Zn2HfGeO6 (R3) / SevenNet-l3i5 (machine-learned potential) / lowest optical phonon at the zone centre (negative if imaginary): 74.35 cm⁻¹
Li2CS3 (P63/mcm) / MACE-MPA-0 (machine-learned potential) / lowest optical phonon at the zone centre (negative if imaginary): 52.96 cm⁻¹
AuCu2Bi3 (P-3m1) / PET-OMat-S (machine-learned potential) / lowest optical phonon at the zone centre (negative if imaginary): 28.52 cm⁻¹
Cr4ZrVC4 (C2/m) / PET-OMat-S (machine-learned potential) / lowest optical phonon at the zone centre (negative if imaginary): 127.0 cm⁻¹
SnSb2Te4, 2D sheet, both in-plane lattice constants changed by +1.2% / GGA-PBE / lowest optical phonon at the zone centre (negative if imaginary): 29.74 cm⁻¹
wurtzite GaN (P63mc), -1.5% biaxial strain in the (0001) plane / GGA-PBEsol / lowest optical phonon at the zone centre (negative if imaginary): 134.1 cm⁻¹ / mean electronic relative permittivity: 5.744 / long-wavelength refractive index (mean over directions): 2.397 [experiment: unstrained GaN (P63mc): refractive index 2.29 (300 K, infrared); unstrained GaN (wurtzite, P63mc): electronic permittivity 5.35 (high-frequency)]
ordered Cs0.5Na0.5I (P-3m1), in the CsInI2 lattice / GGA-PBE / lowest optical phonon at the zone centre (negative if imaginary): 31.49 cm⁻¹ / mean electronic relative permittivity: 2.860 / long-wavelength refractive index (mean over directions): 1.691 / birefringence (extraordinary less ordinary index): 0.021
InLiO (P4/mmm), +0.5% equibiaxial strain in (001) / GGA-PBEsol / lowest optical phonon at the zone centre (negative if imaginary): 79.85 cm⁻¹
ZnCdSSe (R3m) / GGA-PBEsol / lowest optical phonon at the zone centre (negative if imaginary): 46.28 cm⁻¹
TiPBr (P3m1), -1.5% biaxial strain parallel to (0001), zero out-of-plane strain / PBE+D3(BJ) / lowest optical phonon at the zone centre (negative if imaginary): 121.3 cm⁻¹
ordered ZnSe0.5S0.5 (P-4m2), -1% equibiaxial strain in (001) / PBE+D3(BJ) / lowest optical phonon at the zone centre (negative if imaginary): 74.18 cm⁻¹
TiHfCN (P4/mmm) / PET-MAD-S 1.6 (machine-learned potential) / lowest optical phonon at the zone centre (negative if imaginary): 197.4 cm⁻¹
InGaS2 (R3m), -1% biaxial strain in the (0001) plane / MACE-MPA-0+D3(BJ) (machine-learned potential) / lowest optical phonon at the zone centre (negative if imaginary): 64.84 cm⁻¹
PbO, 2D sheet, in the SnO lattice / LDA (remark: doubtful: it relaxed to a cell whose proportions differ from the given one's by over 8%) / lowest optical phonon at the zone centre (negative if imaginary): 64.17 cm⁻¹
matlockite-type CaHBr, -1% equibiaxial strain in (001) / PBE+D3(BJ) / lowest optical phonon at the zone centre (negative if imaginary): 82.79 cm⁻¹
AlCu (P4/mmm), -2% equibiaxial strain in (110) / GGA-PBE / lowest optical phonon at the zone centre (negative if imaginary): 223.0 cm⁻¹
In2Ga3AlP6 (Cm) / GFN1-xTB (tight binding) / lowest optical phonon at the zone centre (negative if imaginary): 47.64 cm⁻¹
In2Ga2AlN5 (Imm2) / GFN1-xTB (tight binding) / lowest optical phonon at the zone centre (negative if imaginary): 65.23 cm⁻¹
Zn4TeSe2S (P-42m) / Stillinger-Weber (force field) / lowest optical phonon at the zone centre (negative if imaginary): 105.0 cm⁻¹
Mg5ZnS5Se (P2) / PET-OMAD-S (machine-learned potential) / lowest optical phonon at the zone centre (negative if imaginary): 75.53 cm⁻¹
α-Ti, +0.8% equibiaxial strain in (0001) / MEAM (force field) / lowest optical phonon at the zone centre (negative if imaginary): 172.6 cm⁻¹
Mg2ZnO3 (Pmmm), at 6 GPa / GGA-PBEsol / lowest optical phonon at the zone centre (negative if imaginary): 131.4 cm⁻¹ / mean electronic relative permittivity: 3.768 / long-wavelength refractive index (mean over directions): 1.941
ordered In0.5Ga0.5Se, 2D sheet / PBEsol+D3 / lowest optical phonon at the zone centre (negative if imaginary): 44.17 cm⁻¹
MgZn3S3Te (P3m1), under uniaxial strain of +3% in the [11-20] direction / GGA-PBEsol / lowest optical phonon at the zone centre (negative if imaginary): 41.27 cm⁻¹
ordered FeHg0.5Cd0.5 (Fm-3m) / GGA-PBE (remark: not the ground state) / lowest optical phonon at the zone centre (negative if imaginary): 101.1 cm⁻¹
CdAs2 (I4_122), +2% equibiaxial strain in (001) / GGA-PBEsol / lowest optical phonon at the zone centre (negative if imaginary): 47.72 cm⁻¹
CuAu-ordered CuInS2 (P-4m2), under uniaxial strain of +1% in the [100] direction / GGA-PBEsol / lowest optical phonon at the zone centre (negative if imaginary): 62.78 cm⁻¹
WO3 (Pm-3m) / revTPSS / lowest optical phonon at the zone centre (negative if imaginary): -278.8 cm⁻¹
La2TiFeO6 (P4/mmm) / SevenNet-l3i5 (machine-learned potential) / lowest optical phonon at the zone centre (negative if imaginary): -222.1 cm⁻¹
L12 TaCo3 (Pm-3m) / GGA-PBE / lowest optical phonon at the zone centre (negative if imaginary): 164.9 cm⁻¹
In3GaN3As (P3m1), +4.5% shear strain between [0001] and [11-20] / GGA-PBEsol / lowest optical phonon at the zone centre (negative if imaginary): 26.29 cm⁻¹
ZrN (P63/mmc) / GGA-PBE / lowest optical phonon at the zone centre (negative if imaginary): 172.0 cm⁻¹